With rev-vdW-DF2, we obtain for the reaction CH3CH2CH3* → CH3CH2CH2* + H* on Ru(10-11) a C-H bond length in the transition state (breaking bond) of 1.55 Å, an abs(ν<sub>imag</sub>) at the TS, rigid slab of 875 cm^-1, a net Bader charge of the adsorbate at the transition state of -0.12 e and a zero-point energy contribution to the forward activation barrier of -0.13 eV.
Calculations on the reaction Mo(C6H6)* + O* → Mo(cyclo[CCHCHCHCHCH])* + OH* on Mo(110) with rev-vdW-DF2 yield a C-H bond length in the transition state (breaking bond) of 1.56 Å, a H···O distance in the TS geometry (bond making) of 1.17 Å, an abs(ν<sub>imag</sub>) at the TS, rigid slab of 1126 cm^-1, a net Bader charge of the adsorbate at the transition state of -1.99 e and a zero-point energy contribution to the forward activation barrier of -0.12 eV.